NiAs-type CoSb [P63/mmc], 121Sb Mössbauer spectrum; DFT-r2SCAN; isomeric shift of Sb referred to InSb: 1.17 mm/s; Sb quadrupole coupling constant: -4.78 mm/s; electric field gradient (EFG) V_zz at antimony nuclei: 10.9 ×10²¹ V/m²; EFG asymmetry (Sb): 0.01
LaSbTe [Pnma], 121Sb Mössbauer effect; r²SCAN+rVV10; isomeric shift of Sb referred to InSb: -1.16 mm/s; Sb quadrupole coupling constant: 18.03 mm/s; electric field gradient (EFG) V_zz at antimony nuclei: -41.1 ×10²¹ V/m²; EFG asymmetry (Sb): 0.25
Mg8LaSb6 [R-3], 121Sb Mössbauer effect; r²SCAN+rVV10; isomeric shift of Sb referred to InSb: 1.26 mm/s; Sb quadrupole coupling constant: 3.44 mm/s; electric field gradient (EFG) V_zz at antimony nuclei: -7.84 ×10²¹ V/m²; EFG asymmetry (Sb): 0.17
RhPtSbO6 [P-31c], 121Sb Mössbauer effect; DFT-r2SCAN; isomeric shift of Sb referred to InSb: 6.70 mm/s; Sb quadrupole coupling constant: -2.54 mm/s; electric field gradient (EFG) V_zz at antimony nuclei: 5.79 ×10²¹ V/m²; EFG asymmetry (Sb): 0.00